Within PET-MAD-S 1.6+D3(BJ) (machine-learned potential), ordered HfS₁.₂Se₀.₈ in No. 164 (P3̄m1-type order, 10% pairs of dissimilar atoms) is found to have an energy relative to the P3m1 order of -0.163 meV/atom.

Within DFT-LDA, orthorhombic NaTaO3 in Pnma (+2% uniaxial strain along [001]) is found to have a computed smallest direct gap of 2.597 eV. When unstrained NaTaO3 (orthorhombic perovskite, Pnma) is measured, the band gap is 4.0 eV.

Within DFT-LDA, ordered CuS₀.₈₇₅Se₀.₁₂₅ in No. 156 is found to have a formation energy of -0.27 eV per atom.

SrZn₂As₂ in No. 164 (lattice fixed to that of SrMn₂As₂) was studied in DFT (PBEsol), where its computed smallest direct gap equals 0.404 eV.

Within DFT (PBE), BaSrZrTiO₆ in No. 216 is found to have a formation energy of -3.18 eV per atom.

Ru₃HgC in No. 221 was studied in PET-OMat-S (machine-learned potential), where its volume equals 13.8 Å³ per atom.

Within r2SCAN+D3(BJ)-ATM, In₃B₅N₈ in No. 156 is found to have a computed band gap of 0.00 eV.

MgZnSc₄O₈ in No. 216 (-2.4% [001] uniaxial strain) was studied in SevenNet-l3i5 (machine-learned potential), where its volume equals 12.1 Å³ per atom.

Within DFT-LDA, RuCoNiSi₆ in No. 44 is found to have a longest distance from Ni to its first shell of neighbours of 2.335 Å.

Within HSE06@PBE, rock-salt BaTe in No. 225 is found to have a computed band gap of 2.30 eV.

Within rVV10, VCrS₄ in No. 187 is found to have a density of states within about 0.2 eV of the Fermi level of 0.273 states/eV per atom, a spin polarisation near the Fermi level of -34.99 % and a largest spin moment on one atom of 0.681 μB.

Within DFT (PBE), face-centered cubic Cu is found to have a density of states within about 0.2 eV of the Fermi level of 0.301 states/eV per atom, a mean Fermi velocity of 11.09 10⁵ m/s, a shear modulus (Hill average) of 47.84 GPa, a Young's modulus (Hill average) of 128.2 GPa, an elastic constant C11 of 167.0 GPa and an elastic constant C12 of 117.4 GPa. Measurements on Cu (Fm-3m) find a shear modulus of 48.3 GPa (293 K, 99.9% purity), a Young's modulus of 129.8 GPa (298 K, OFHC grade), a C11 of 169 GPa (fcc) and a C12 of 121 GPa (fcc, single crystal).

Within r2SCAN meta-GGA, ordered Ge₀.₇₅Si₀.₂₅O₂ in No. 148 (-2% (101̄0) biaxial strain) is found to have an energy relative to the unstrained cell of 14.18 meV/atom and a mean in-plane stress, positive in tension of -13.59 GPa.

Within DFT (PBEsol), Hf₂TiCN₂ in No. 107 (-0.5% (001) biaxial strain) is found to have a density of states within about 0.2 eV of the Fermi level of 0.307 states/eV per atom, an energy relative to the unstrained cell of 1.179 meV/atom and a mean in-plane stress, positive in tension of -3.395 GPa.

Mo2S3Se in P21/m was studied in PBE+D3(BJ), where its energy relative to the Pmm2 order equals -0.314 meV/atom.

Within DFT (PBE), LaAgSn2O6 in P4/mmm (at 8 GPa) (remark: doubtful) is found to have a lattice constant a of 3.988 Å, a lattice constant c of 8.179 Å, a mean distance to the nearest neighbour of 2.165 Å and a mean distance from the Sn site to its 6 nearest neighbours of 2.028 Å.

Within revTPSS, W3GeSi5 in Cm (+3% uniaxial strain along [010], other dimensions held) (remark: doubtful) is found to have a density of states within about 0.2 eV of the Fermi level of 0.098 states/eV per atom.

BeHg₂Zn₂O₅ in No. 12 was studied in MACE-MPA-0 (machine-learned potential), where its shear modulus (Hill average) equals 26.68 GPa and its Young's modulus (Hill average) equals 70.40 GPa.

Within HSE06 hybrid DFT, a sheet of FeGaO2Cl2 is found to have a net magnetic moment of 0.00 μB per atom.

MoSeTe in No. 186 was studied in PBE+D3(BJ), where its mean electron effective mass equals 0.49 electron masses.

Within TPSS, Ru₂Co in No. 15 (lattice fixed to that of Ru₂Rh) is found to have a density of states within about 0.2 eV of the Fermi level of 1.111 states/eV per atom, a spin polarisation near the Fermi level of -9.22 % and a largest spin moment on one atom of 1.196 μB.

Within DFT (PBEsol), Pt₃Zn₃Sn₂ in No. 25 (-2% [100] uniaxial strain) is found to have a density of states within about 0.2 eV of the Fermi level of 0.322 states/eV per atom, an energy relative to the unstrained cell of 0.870 meV/atom and a uniaxial stress, positive in tension of -0.797 GPa.

A sheet of PtSe2 (on the lattice of PtS2) was studied in r2SCAN meta-GGA, where its electron affinity equals 4.34 eV.

Within MACE-MPA-0 (machine-learned potential), TiTaSi₂ in No. 166 (+2% (0001) biaxial strain) is found to have a volume of 16.6 Å³ per atom.

Within r2SCAN+rVV10, MoPtSe4 in C2/m is found to have a density of 7.848 g/cm³, a mean distance to the nearest neighbour of 2.533 Å, a lattice constant a of 12.82 Å, a lattice constant b of 3.533 Å, a lattice constant c of 6.495 Å and a β of the conventional cell of 119.2 °.

Cd₂BiAsS₆ in No. 162 (P3̄1m-type order, 33% pairs of dissimilar atoms) was studied in DFT (PBE), where its formation energy equals -0.19 eV per atom.

Within r2SCAN meta-GGA, AlTaO₄ in No. 119 (-1% (001) biaxial strain) is found to have a computed smallest direct gap of 2.925 eV.

Within SevenNet-l3i5 (machine-learned potential), AuLuSSe in R3m (remark: without LO-TO splitting) is found to have a highest zone-center phonon frequency of 193 cm⁻¹.

ReSSe in P-3m1 (on the lattice of NbSSe) was studied in vdW-DF-cx, where its density of states within about 0.2 eV of the Fermi level equals 1.131 states/eV per atom.

Within DFT (PBE), high-temperature clinoenstatite (MgSiO₃) (-1% (010) biaxial strain) is found to have a longest distance from O to its first shell of neighbours of 1.692 Å and a strain normal to the (010) plane of 0.757 %.

defect chalcopyrite CdGa₂Se₄ ((110)-plane biaxial strain: +2%, cell clamped out of plane) was studied in r2SCAN meta-GGA, where its hole mass (harmonic mean over directions) equals 0.406 m_e, its energy relative to the unstrained cell equals 5.280 meV/atom and its mean in-plane stress, positive in tension equals 1.717 GPa.

Within DFT (PBEsol), In2GaAlSb4 in P3m1 is found to have a bulk modulus of 45 GPa.